Relaxed structures from a DFT study of these cases:
- a Si dangling bond (backed by three N) with added Br near the interface of Si3N4 on the polar faces of GaN
- a Si dangling bond (backed by three N) near the interface of Si3N4 on the polar faces of GaN

They can include metastable forms and reference structures, such as a clean host or a free molecule. Learned potentials proposed many of the starting structures, and made any amorphous part.

A periodic cell (BrGa75H20N146Si50, charge +2), relaxed in r2SCAN:
292
Lattice="11.4786 0 0 -0.4415 11.4701 0 -0.2932 -0.2245 23.9293" pbc="T T T"
H 5.328 8.222 0.005
H 7.241 10.309 0.038
N 10.169 1.259 0.456
N 0.025 6.646 0.524
N 9.155 4.431 0.665
N 6.125 5.048 0.737
N 6.987 2.003 0.784
N 0.747 3.592 0.841
N 2.182 8.888 0.84
N 10.548 9.662 0.774
N 4.318 11.124 0.828
N 1.697 0.462 0.872
N 3.826 2.742 0.856
N 3.065 5.811 0.9
N 8.301 7.402 0.928
N 5.28 8.154 1.021
N 7.43 10.44 1.021
Ga 8.734 2.524 1.261
Ga 10.134 7.871 1.345
Ga 9.244 10.999 1.325
Ga 0.396 1.705 1.379
Ga 5.689 3.199 1.418
Ga 10.928 4.9 1.414
Ga 1.762 7.073 1.363
Ga 0.843 10.2 1.392
Ga 6.548 0.309 1.471
Ga 3.387 0.926 1.494
Ga 2.565 4.099 1.473
Ga 7.852 5.609 1.458
Ga 4.767 6.328 1.454
Ga 7.027 8.666 1.62
Ga 3.912 9.386 1.558
N 0.363 1.761 3.34
N 8.8 2.525 3.265
N 10.963 4.853 3.328
N 1.697 7.109 3.339
N 10.114 7.867 3.302
N 9.23 10.959 3.298
N 6.544 0.224 3.413
N 3.479 0.974 3.424
N 5.659 3.289 3.362
N 2.571 4.033 3.402
N 7.876 5.574 3.37
N 4.815 6.338 3.401
N 0.821 10.146 3.357
N 7.021 8.641 3.507
N 3.907 9.395 3.459
Ga 1.685 0.469 4.003
Ga 10.095 1.256 3.996
Ga 7.019 2.022 3.971
Ga 3.906 2.763 4.033
Ga 0.8 3.531 3.997
Ga 9.21 4.287 3.981
Ga 6.111 5.052 4.029
Ga 3.025 5.832 3.999
Ga -0.051 6.619 4.012
Ga 8.366 7.353 4.029
Ga 2.121 8.883 4.035
Ga 10.535 9.666 3.977
Ga 7.471 10.459 4.029
Ga 5.239 8.111 4.076
Ga 4.356 11.187 4.08
N 7.016 2.003 5.931
N 0.817 3.52 5.944
N 9.221 4.284 5.924
N 3.028 5.816 5.948
N 10.538 9.657 5.93
N 1.696 0.466 5.962
N 10.102 1.235 5.952
N 3.91 2.759 5.974
N 6.126 5.043 5.96
N -0.057 6.591 5.953
N 8.357 7.35 5.96
N 5.238 8.106 6
N 2.134 8.884 5.973
N 7.466 10.432 5.969
N 4.355 11.176 6.011
Ga 6.573 0.223 6.605
Ga 3.454 0.979 6.62
Ga 0.388 1.741 6.621
Ga 8.774 2.504 6.585
Ga 5.683 3.256 6.593
Ga 2.581 4.033 6.598
Ga 10.985 4.796 6.582
Ga 7.896 5.561 6.565
Ga 4.795 6.308 6.596
Ga 1.717 7.093 6.593
Ga 10.114 7.887 6.598
Ga 7.02 8.636 6.573
Ga 3.903 9.382 6.609
Ga 0.815 10.16 6.621
Ga 9.229 10.922 6.612
N 8.774 2.496 8.534
N 5.68 3.238 8.541
N 11 4.784 8.53
N 7.895 5.564 8.498
N 4.802 6.285 8.536
N 1.726 7.084 8.529
N 10.122 7.904 8.543
N 7.018 8.627 8.511
N 3.906 9.358 8.544
N 6.565 0.197 8.56
N 3.457 0.969 8.569
N 0.403 1.724 8.589
N 2.584 4.014 8.55
N 0.83 10.149 8.586
N 9.232 10.907 8.568
Ga 9.216 4.298 9.126
Ga 6.145 5.018 9.147
Ga -0.049 6.592 9.118
Ga 8.349 7.352 9.115
Ga 5.255 8.081 9.112
Ga 10.101 1.225 9.186
Ga 7.01 1.98 9.179
Ga 3.909 2.749 9.202
Ga 0.839 3.508 9.229
Ga 3.028 5.795 9.175
Ga 2.148 8.857 9.201
Ga 7.46 10.395 9.178
Ga 4.333 11.146 9.158
Ga 1.723 0.44 9.272
Ga 10.562 9.675 9.273
N -0.061 6.61 11.033
N 8.363 7.363 11.031
N 5.277 8.036 11.041
N 10.084 1.226 11.125
N 7.014 1.955 11.149
N 9.208 4.327 11.052
N 6.16 4.981 11.101
N 3.024 5.782 11.119
N 7.449 10.383 11.148
N 4.297 11.093 11.093
N 3.913 2.746 11.158
N 0.831 3.504 11.23
N 2.168 8.815 11.16
N 1.744 0.411 11.26
N 10.58 9.725 11.311
Ga 10.969 4.848 11.646
Ga 6.496 0.148 11.688
Ga 8.798 2.547 11.686
Ga 5.688 3.212 11.736
Ga 7.889 5.613 11.716
Ga 4.815 6.255 11.668
Ga 1.676 7.021 11.744
Ga 10.108 7.881 11.716
Ga 7.02 8.575 11.689
Ga 3.967 9.276 11.689
Ga 0.368 1.684 11.841
Ga 9.152 10.98 11.841
Ga 3.513 0.954 11.853
Ga 2.605 4.031 11.876
Ga 0.955 10.084 11.976
H 3.787 1.122 13.438
H 0.241 1.429 13.379
N 6.12 -0.002 13.525
N 9.006 2.909 13.54
N 10.807 5.169 13.591
N 8.101 5.751 13.646
N 5.009 6.1 13.572
N 10.021 7.796 13.614
N 7.016 8.265 13.585
N 1.409 7.058 13.664
N 4.131 8.677 13.652
N 2.934 4.213 13.766
N 9.057 -0.047 13.922
N 5.588 3.132 13.865
H -0.004 4.492 13.989
H 4.285 9.624 14.034
N 1.667 9.724 13.981
H 6.553 3.408 14.087
Si 9.169 4.535 14.077
Si 8.429 7.405 14.144
Si -0.205 6.807 14.247
Si 5.53 7.604 14.186
Si 4.544 4.624 14.277
Si 2.486 8.21 14.329
H 0.402 2.538 14.405
H 9.339 10.898 14.45
Si 5.648 1.343 14.544
Si 6.982 11.166 14.577
Si 8.881 1.672 14.698
N 0.526 3.271 15.11
Si 2.122 3.827 15.225
N 7.29 1.365 15.252
Si 1.023 10.482 15.294
N 1.623 0.691 15.567
N 9.202 4.242 15.74
N 10.796 10.532 15.708
N 8.504 7.893 15.847
N 4.702 0.496 15.896
N 10.127 1.724 15.927
N 3.317 2.776 15.918
N 3.062 7.592 15.867
N 5.748 7.692 15.92
N 6.609 10.196 15.909
N 4.58 4.934 15.987
N -0.395 6.781 16.008
Si 10.614 3.368 16.158
Si -0.037 0.712 16.272
Si 3.091 1.18 16.309
N 1.815 5.157 16.318
H 9.042 5.021 16.366
Si 7.086 8.623 16.434
Si 3.257 5.978 16.503
Si 9.814 7.583 16.898
Si 4.414 7.962 16.906
Si 5.324 10.921 16.867
H 6.308 2.194 17.05
Si 4.409 3.529 17.014
N 1.407 9.81 16.953
Si 0.429 5.703 17.148
Si -0.274 10.115 17.335
N 4.219 9.593 17.475
N 11.042 4.165 17.592
N 5.585 2.469 17.72
H 6.765 6.081 17.815
N -0.03 0.261 18.02
N 2.65 1.282 17.973
N 3.924 6.649 17.992
N 10.323 8.89 17.981
Si 2.6 9.389 18.007
N 6.827 0.162 18.15
N 9.366 6.425 18.078
N 7.103 8.841 18.143
H 1.876 0.672 18.228
N 3.399 4.027 18.304
H 8.77 2.043 18.552
N 0.578 6.732 18.579
Si 7.876 6.014 18.779
Si 7.41 10.427 18.868
Si 2.639 2.663 18.986
Si 9.995 3.861 19.003
Si 5.869 1.297 19.111
N 9.638 2.168 19.07
Si 3.895 5.398 19.241
N 8.286 4.412 19.273
Si 10.411 0.682 19.414
Si 10.536 6.494 19.363
N 2.081 8.841 19.528
N 9.025 10.693 19.47
Si 6.486 8.23 19.705
Si 10.108 9.285 19.679
N 4.934 -0.052 19.928
N 1.224 2.933 19.958
N 5.36 4.7 20.034
N 10.845 4.934 20.048
Si 1.602 7.168 19.956
N 4.831 8.254 20.116
N 3.754 2.255 20.195
N 2.42 5.652 20.182
N 7.428 6.901 20.226
N 9.872 7.747 20.322
N 6.725 9.87 20.323
N 6.425 2.374 20.389
Si 7.063 3.988 20.357
N 2.098 0.271 20.568
Si 1.009 4.562 20.577
N -0.079 9.849 20.738
Si 3.727 0.684 20.844
Si 4.923 3.212 20.817
Si 4.834 9.87 20.818
Si 1.668 10.037 20.783
Si 1.098 1.562 21.092
N 10.965 0.928 21.157
H -0.456 10.682 21.21
N 0.705 7.307 21.542
Si 8.653 7.378 21.464
H 0.184 8.186 21.498
N 3.145 9.925 21.779
Si 7.292 10.149 21.934
N 7.297 4.343 22.116
N 8.37 0.319 22.183
Br 4.79 6.645 22.207
N 0.721 4.8 22.297
N 8.201 8.766 22.314
N 4.546 3.567 22.444
N 9.507 6.026 22.35
N 5.562 10.227 22.418
N 4.069 0.941 22.504
Si 9.793 1.273 22.521
N 10.08 3.04 22.519
H 7.568 0.841 22.556
N 1.647 2.291 22.562
Si -0.193 6.219 22.64
Si 8.931 4.408 22.82
Si 5.769 4.66 22.952
Si 4.073 10.845 23.023
Si 3.386 2.385 23.077
Si 0.342 3.347 23.055
H 10.19 9.425 23.682
H 1.978 8.674 23.751
H 7.938 7.354 23.851

A periodic cell (BrGa75H20N146Si50, charge +1, net moment 1 μB), relaxed in r2SCAN:
292
Lattice="11.4786 0 0 -0.4415 11.4701 0 -0.2932 -0.2245 23.9293" pbc="T T T"
H 7.235 10.259 0.018
N 10.159 1.239 0.456
N 0.015 6.626 0.539
N 9.153 4.409 0.68
N 1.684 0.431 0.83
N 6.985 1.958 0.795
N 6.131 4.959 0.805
N 2.159 8.849 0.829
N 10.534 9.634 0.777
N 4.308 11.094 0.805
N 3.823 2.712 0.868
N 0.739 3.568 0.86
N 3.037 5.752 0.857
N 8.303 7.352 0.933
N 7.415 10.391 1.004
N 5.252 8.048 1.128
Ga 8.726 2.494 1.264
Ga 9.225 10.967 1.313
Ga 0.397 1.666 1.376
Ga 5.684 3.143 1.443
Ga 10.921 4.873 1.431
Ga 1.779 7.022 1.366
Ga 10.125 7.847 1.355
Ga 0.836 10.179 1.381
Ga 6.536 0.26 1.455
Ga 3.366 0.89 1.473
Ga 2.563 4.078 1.496
Ga 7.84 5.568 1.489
Ga 4.722 6.24 1.459
Ga 3.906 9.336 1.493
Ga 7.003 8.608 1.572
N 0.353 1.73 3.342
N 8.792 2.498 3.273
N 10.956 4.826 3.344
N 1.688 7.078 3.348
N 10.105 7.84 3.311
N 9.218 10.932 3.292
N 6.536 0.188 3.405
N 3.469 0.939 3.414
N 5.651 3.243 3.387
N 2.559 3.99 3.425
N 7.869 5.542 3.397
N 4.796 6.281 3.427
N 3.897 9.363 3.425
N 0.81 10.116 3.353
N 7.014 8.607 3.485
Ga 1.678 0.438 3.993
Ga 10.088 1.226 3.992
Ga 7.013 1.982 3.972
Ga 3.894 2.723 4.04
Ga 0.791 3.498 4.004
Ga 9.204 4.258 3.992
Ga 6.099 5.011 4.039
Ga 3.008 5.793 4.006
Ga -0.056 6.595 4.017
Ga 8.354 7.327 4.027
Ga 5.226 8.071 4.042
Ga 2.115 8.853 4.019
Ga 10.528 9.642 3.971
Ga 7.459 10.421 4.011
Ga 4.345 11.15 4.058
N 7.011 1.976 5.937
N 9.216 4.262 5.937
N 10.53 9.637 5.929
N 1.688 0.445 5.959
N 10.094 1.212 5.954
N 3.903 2.732 5.984
N 0.806 3.497 5.954
N 6.12 5.017 5.973
N 3.016 5.791 5.96
N -0.066 6.57 5.961
N 8.348 7.33 5.962
N 5.23 8.084 5.983
N 2.129 8.863 5.966
N 7.459 10.406 5.96
N 4.348 11.151 5.999
Ga 6.565 0.197 6.597
Ga 3.448 0.952 6.615
Ga 0.38 1.718 6.619
Ga 8.767 2.48 6.587
Ga 5.676 3.23 6.595
Ga 2.574 4.008 6.6
Ga 10.979 4.776 6.588
Ga 7.889 5.541 6.567
Ga 4.787 6.289 6.588
Ga 1.71 7.076 6.59
Ga 10.105 7.869 6.596
Ga 7.008 8.614 6.564
Ga 3.898 9.359 6.597
Ga 0.81 10.139 6.612
Ga 9.22 10.9 6.607
N 8.77 2.485 8.539
N 5.675 3.225 8.545
N 10.996 4.773 8.537
N 7.89 5.553 8.502
N 4.798 6.274 8.533
N 1.721 7.074 8.53
N 10.116 7.892 8.543
N 7.011 8.616 8.508
N 3.902 9.346 8.538
N 6.559 0.184 8.557
N 3.452 0.954 8.567
N 0.397 1.711 8.59
N 2.579 4 8.556
N 0.824 10.135 8.581
N 9.224 10.895 8.568
Ga 9.211 4.289 9.128
Ga 6.138 5.008 9.146
Ga -0.053 6.583 9.118
Ga 8.343 7.342 9.114
Ga 5.25 8.069 9.108
Ga 10.097 1.213 9.185
Ga 7.005 1.968 9.179
Ga 3.904 2.735 9.202
Ga 0.834 3.496 9.231
Ga 3.024 5.784 9.173
Ga 2.143 8.847 9.197
Ga 7.452 10.384 9.176
Ga 4.328 11.133 9.156
Ga 1.716 0.427 9.268
Ga 10.557 9.664 9.269
N -0.062 6.609 11.034
N 8.361 7.362 11.031
N 5.275 8.035 11.037
N 10.081 1.224 11.126
N 9.206 4.328 11.055
N 6.156 4.98 11.103
N 3.022 5.782 11.117
N 7.442 10.384 11.15
N 4.294 11.091 11.092
N 7.012 1.956 11.151
N 3.909 2.741 11.157
N 0.828 3.501 11.233
N 2.165 8.815 11.158
N 1.735 0.407 11.251
N 10.576 9.723 11.31
Ga 10.969 4.849 11.649
Ga 6.488 0.153 11.691
Ga 8.796 2.548 11.687
Ga 5.681 3.212 11.737
Ga 7.884 5.614 11.718
Ga 4.811 6.256 11.671
Ga 1.676 7.021 11.746
Ga 10.107 7.879 11.718
Ga 7.017 8.574 11.687
Ga 3.965 9.276 11.684
Ga 0.366 1.68 11.841
Ga 9.148 10.979 11.838
Ga 3.502 0.951 11.856
Ga 2.605 4.031 11.879
Ga 0.953 10.085 11.979
H 3.727 1.114 13.433
H 0.243 1.426 13.38
N 6.116 0.038 13.53
N 9.022 2.92 13.538
N 10.814 5.185 13.595
N 8.104 5.76 13.648
N 5.011 6.116 13.572
N 10.024 7.804 13.617
N 7.02 8.274 13.583
N 4.134 8.695 13.646
N 1.409 7.08 13.663
N 2.933 4.228 13.76
N 9.062 -0.033 13.919
N 5.587 3.151 13.869
H 0.001 4.506 13.992
H 4.287 9.642 14.027
N 1.672 9.748 13.982
H 6.551 3.438 14.083
Si 9.176 4.547 14.075
Si 8.432 7.415 14.147
Si 5.531 7.618 14.186
Si 4.535 4.643 14.279
Si -0.196 6.823 14.252
Si 2.485 8.232 14.325
H 0.41 2.547 14.409
H 9.338 10.907 14.45
Si 5.667 1.381 14.567
Si 6.983 11.193 14.573
Si 8.896 1.685 14.698
N 0.531 3.286 15.107
Si 2.128 3.846 15.215
N 7.308 1.392 15.252
Si 1.042 10.507 15.302
N 1.632 0.716 15.577
N 9.21 4.253 15.738
N 10.813 10.544 15.723
N 8.51 7.913 15.848
N 4.714 0.551 15.904
N 10.14 1.735 15.927
N 3.318 2.817 15.934
N 3.065 7.616 15.857
N 5.75 7.72 15.917
N 6.611 10.224 15.899
N 4.577 4.968 15.99
N -0.382 6.802 16.024
Si 10.621 3.379 16.154
Si -0.025 0.724 16.285
Si 3.093 1.225 16.326
N 1.815 5.179 16.305
H 9.048 5.034 16.362
Si 7.091 8.654 16.434
Si 3.254 6.011 16.492
Si 9.819 7.607 16.904
Si 4.413 8.009 16.897
Si 5.337 10.962 16.867
Si 4.387 3.577 17.035
N 1.43 9.844 16.962
H 6.289 2.263 17.07
Si 0.436 5.703 17.148
N 4.214 9.646 17.425
Si -0.251 10.13 17.352
N 11.037 4.176 17.594
N 5.565 2.522 17.745
H 6.781 6.116 17.792
N -0.021 0.278 18.029
N 2.633 1.359 17.98
N 3.918 6.688 17.979
N 10.376 8.883 18.003
Si 2.628 9.46 18.027
N 6.843 0.203 18.143
N 9.379 6.439 18.078
N 7.12 8.872 18.129
H 1.896 0.723 18.272
N 3.379 4.119 18.34
H 8.729 2.028 18.586
N 0.635 6.652 18.641
Si 7.869 6.055 18.782
Si 7.412 10.444 18.864
Si 2.636 2.728 19.005
Si 9.944 3.869 18.974
Si 5.871 1.32 19.114
N 9.621 2.176 19.056
Si 4.02 5.47 19.233
N 8.258 4.435 19.259
Si 10.411 0.695 19.417
Si 10.528 6.508 19.372
N 2.037 8.897 19.521
N 9.035 10.706 19.461
Si 6.415 8.263 19.689
Si 10.11 9.304 19.698
N 4.911 -0.009 19.896
N 1.19 2.963 19.955
Si 1.586 7.256 19.979
N 5.382 4.753 20.07
N 10.771 4.935 20.053
N 4.793 8.296 20.051
N 3.721 2.321 20.233
N 7.419 6.947 20.207
N 9.883 7.757 20.33
N 6.724 9.901 20.308
N 6.407 2.405 20.398
Si 7.062 4.013 20.381
N 2.529 5.757 20.352
N 2.093 0.314 20.558
Si 0.866 4.522 20.608
Si 3.73 0.724 20.842
Si 4.916 3.257 20.839
N -0.084 9.867 20.774
Si 4.826 9.855 20.762
Si 1.66 10.088 20.803
Si 1.093 1.58 21.106
N 10.96 0.95 21.156
H 2.86 5.836 21.323
H -0.475 10.687 21.256
Si 8.632 7.414 21.458
H 0.2 8.212 21.539
N 0.708 7.321 21.567
N 3.119 9.956 21.769
Si 7.278 10.167 21.913
N 7.309 4.325 22.141
N 8.36 0.344 22.164
N 0.694 4.811 22.304
N 8.226 8.81 22.306
N 9.493 6.039 22.357
N 5.551 10.25 22.381
H 7.554 0.867 22.527
N 4.086 0.967 22.499
Si 9.783 1.277 22.526
N 10.09 3.046 22.531
N 4.523 3.636 22.459
Br 5.174 6.796 22.533
N 1.652 2.32 22.56
Si -0.223 6.233 22.668
Si 8.929 4.409 22.837
Si 5.787 4.672 23.013
Si 4.071 10.85 22.994
Si 3.403 2.404 23.085
Si 0.342 3.343 23.083
H 1.941 8.63 23.738
H 10.156 9.39 23.685
H 7.945 7.263 23.852

A periodic cell (BrGa75H20N146Si50, charge +1, net moment 1 μB), relaxed in HSE06:
292
Lattice="11.4786 0 0 -0.4415 11.4701 0 -0.2932 -0.2245 23.9293" pbc="T T T"
H 7.236 10.266 0.023
N 10.167 1.239 0.458
N 0.015 6.624 0.531
N 9.158 4.41 0.675
N 6.992 1.956 0.819
N 6.137 4.961 0.807
N 2.16 8.849 0.839
N 10.539 9.634 0.789
N 4.316 11.09 0.807
N 1.69 0.429 0.856
N 3.825 2.713 0.874
N 0.742 3.565 0.85
N 3.039 5.752 0.901
N 8.311 7.351 0.939
N 7.423 10.391 1.007
N 5.258 8.051 1.146
Ga 8.735 2.497 1.264
Ga 9.233 10.969 1.321
Ga 0.404 1.672 1.375
Ga 5.687 3.146 1.445
Ga 10.93 4.873 1.421
Ga 1.774 7.019 1.37
Ga 10.135 7.842 1.358
Ga 0.838 10.179 1.397
Ga 6.546 0.259 1.469
Ga 3.372 0.894 1.479
Ga 2.56 4.073 1.501
Ga 7.847 5.565 1.489
Ga 4.728 6.232 1.468
Ga 3.9 9.34 1.505
Ga 7.02 8.611 1.582
N 0.356 1.731 3.345
N 8.797 2.498 3.276
N 10.96 4.825 3.339
N 10.108 7.838 3.316
N 9.221 10.932 3.299
N 6.54 0.185 3.415
N 3.476 0.938 3.42
N 5.654 3.244 3.391
N 2.561 3.986 3.433
N 7.874 5.541 3.399
N 4.804 6.283 3.435
N 1.687 7.08 3.356
N 3.901 9.362 3.432
N 0.813 10.115 3.366
N 7.019 8.606 3.491
Ga 1.682 0.44 3.995
Ga 10.092 1.227 3.996
Ga 7.017 1.983 3.973
Ga 3.898 2.723 4.045
Ga 0.793 3.498 4.008
Ga 9.21 4.258 3.993
Ga 6.105 5.011 4.044
Ga 3.011 5.792 4.002
Ga -0.054 6.592 4.02
Ga 8.359 7.325 4.033
Ga 2.117 8.851 4.028
Ga 10.53 9.639 3.978
Ga 7.463 10.42 4.021
Ga 5.23 8.071 4.051
Ga 4.348 11.149 4.067
N 7.014 1.975 5.94
N 9.218 4.261 5.94
N 10.532 9.635 5.937
N 1.691 0.444 5.963
N 10.096 1.21 5.958
N 3.906 2.73 5.99
N 0.807 3.496 5.959
N 6.123 5.016 5.978
N 3.019 5.79 5.961
N -0.065 6.568 5.965
N 8.35 7.329 5.968
N 5.232 8.083 5.991
N 2.132 8.861 5.974
N 7.461 10.404 5.968
N 4.35 11.149 6.007
Ga 6.567 0.196 6.601
Ga 3.45 0.951 6.62
Ga 0.383 1.717 6.621
Ga 8.769 2.48 6.589
Ga 5.678 3.229 6.598
Ga 2.576 4.008 6.601
Ga 10.981 4.775 6.591
Ga 7.891 5.539 6.57
Ga 4.788 6.287 6.591
Ga 1.712 7.072 6.593
Ga 10.108 7.866 6.6
Ga 7.01 8.612 6.571
Ga 3.9 9.357 6.604
Ga 0.812 10.138 6.615
Ga 9.222 10.899 6.611
N 8.77 2.483 8.541
N 5.676 3.223 8.549
N 10.996 4.772 8.541
N 7.89 5.551 8.506
N 4.798 6.273 8.538
N 1.722 7.072 8.534
N 10.117 7.89 8.549
N 7.011 8.614 8.515
N 3.902 9.344 8.546
N 6.56 0.183 8.563
N 3.454 0.951 8.573
N 0.398 1.709 8.593
N 2.581 4 8.557
N 0.825 10.133 8.586
N 9.225 10.893 8.572
Ga 9.212 4.287 9.129
Ga 6.138 5.006 9.149
Ga -0.051 6.58 9.122
Ga 8.343 7.34 9.116
Ga 5.249 8.067 9.114
Ga 10.097 1.212 9.186
Ga 7.005 1.967 9.181
Ga 3.905 2.734 9.204
Ga 0.836 3.495 9.23
Ga 3.024 5.782 9.177
Ga 2.143 8.844 9.2
Ga 7.453 10.382 9.18
Ga 4.33 11.13 9.161
Ga 1.717 0.425 9.27
Ga 10.557 9.662 9.271
N -0.06 6.606 11.04
N 8.357 7.36 11.033
N 5.272 8.032 11.046
N 10.08 1.223 11.127
N 9.206 4.325 11.056
N 6.155 4.977 11.106
N 3.021 5.78 11.123
N 4.296 11.084 11.099
N 7.01 1.955 11.153
N 3.908 2.74 11.161
N 0.829 3.501 11.231
N 2.164 8.811 11.164
N 7.442 10.382 11.156
N 1.736 0.403 11.255
N 10.574 9.721 11.312
Ga 10.968 4.845 11.648
Ga 6.489 0.152 11.694
Ga 8.794 2.545 11.688
Ga 5.679 3.21 11.74
Ga 7.885 5.61 11.717
Ga 4.811 6.251 11.676
Ga 10.104 7.875 11.715
Ga 7.015 8.571 11.691
Ga 3.961 9.269 11.692
Ga 0.367 1.682 11.836
Ga 1.676 7.019 11.756
Ga 9.148 10.979 11.837
Ga 3.505 0.948 11.853
Ga 2.604 4.03 11.883
Ga 0.951 10.082 11.976
H 3.738 1.113 13.438
H 0.244 1.436 13.382
N 6.119 0.047 13.535
N 9.015 2.921 13.537
N 10.814 5.176 13.594
N 8.105 5.754 13.645
N 5.009 6.106 13.579
N 10.017 7.795 13.611
N 7.013 8.263 13.586
N 1.405 7.077 13.676
N 4.126 8.679 13.665
N 2.921 4.237 13.768
N 9.056 -0.022 13.929
N 5.578 3.149 13.877
H -0.002 4.503 13.999
H 4.281 9.622 14.045
N 1.669 9.739 13.992
H 6.539 3.438 14.092
Si 9.178 4.544 14.072
Si 8.428 7.405 14.142
Si -0.207 6.815 14.248
Si 5.528 7.605 14.189
Si 4.52 4.641 14.289
Si 2.478 8.224 14.346
H 0.416 2.557 14.428
H 9.335 10.926 14.462
Si 5.662 1.383 14.569
Si 6.98 11.207 14.582
Si 8.893 1.695 14.704
N 0.536 3.291 15.128
Si 2.131 3.857 15.233
N 7.303 1.397 15.261
Si 1.03 10.507 15.3
N 1.636 0.713 15.577
N 9.205 4.251 15.734
N 10.804 10.567 15.706
N 8.505 7.91 15.839
N 4.714 0.543 15.904
N 10.141 1.746 15.926
N 3.33 2.805 15.914
N 3.055 7.617 15.904
N 5.757 7.708 15.921
N 6.604 10.224 15.9
N 4.565 4.969 16
N -0.406 6.79 16.006
Si 10.617 3.388 16.163
Si -0.019 0.74 16.278
Si 3.099 1.218 16.321
N 1.81 5.184 16.333
H 9.04 5.026 16.361
Si 7.093 8.656 16.417
Si 3.251 5.999 16.545
Si 9.811 7.6 16.896
Si 4.432 7.987 16.907
Si 5.327 10.955 16.869
H 6.308 2.239 17.047
Si 4.401 3.557 17.018
N 1.398 9.833 16.954
Si 0.411 5.718 17.151
Si -0.28 10.142 17.333
N 4.21 9.625 17.433
N 11.026 4.191 17.596
N 5.592 2.519 17.721
H 6.763 6.11 17.814
N -0.025 0.285 18.017
N 2.651 1.326 17.976
N 3.942 6.682 18.029
N 10.323 8.907 17.968
Si 2.602 9.373 17.969
N 6.836 0.211 18.137
N 9.36 6.441 18.074
N 7.131 8.894 18.122
H 1.92 0.682 18.257
N 3.385 4.055 18.304
H 8.761 2.065 18.601
N 0.562 6.748 18.577
Si 7.871 6.037 18.782
Si 7.424 10.481 18.848
Si 2.634 2.693 19.001
Si 9.989 3.889 19.013
Si 5.881 1.361 19.101
N 9.649 2.195 19.076
N 8.28 4.445 19.295
Si 3.902 5.385 19.259
Si 10.429 0.71 19.42
Si 10.521 6.515 19.365
N 2.117 8.828 19.512
N 9.038 10.725 19.457
Si 6.525 8.288 19.671
Si 10.111 9.308 19.665
N 4.943 0.045 19.9
N 1.206 2.963 19.955
Si 1.566 7.175 19.954
N 5.35 4.756 20.074
N 10.841 4.962 20.052
H 4.143 7.796 20.128
N 4.896 8.442 20.06
N 3.724 2.322 20.239
N 2.425 5.686 20.197
N 7.42 6.943 20.212
N 9.864 7.774 20.314
N 6.731 9.921 20.302
N 6.41 2.426 20.39
Si 7.047 4.035 20.385
N 2.11 0.306 20.552
Si 0.999 4.583 20.593
N -0.046 9.87 20.686
Si 1.7 10.07 20.745
Si 4.885 10.009 20.783
Si 3.734 0.732 20.853
Si 4.912 3.263 20.85
Si 1.112 1.592 21.094
N 10.984 0.94 21.159
H -0.42 10.699 21.167
N 0.681 7.316 21.536
Si 8.648 7.412 21.464
H 0.161 8.193 21.481
N 3.185 9.989 21.719
Si 7.316 10.184 21.917
N 7.306 4.336 22.141
N 8.391 0.348 22.163
N 0.704 4.811 22.302
N 8.225 8.811 22.297
N 9.493 6.042 22.35
N 5.59 10.314 22.387
H 7.582 0.869 22.514
N 4.079 0.973 22.511
Si 9.81 1.282 22.529
N 10.092 3.045 22.53
N 4.542 3.618 22.477
N 1.66 2.318 22.56
Si -0.212 6.221 22.646
Br 5.177 6.788 22.563
Si 8.933 4.409 22.831
Si 5.788 4.67 23.014
Si 4.089 10.874 23.003
Si 3.4 2.413 23.09
Si 0.35 3.354 23.066
H 10.172 9.393 23.7
H 1.933 8.624 23.75
H 7.952 7.255 23.859
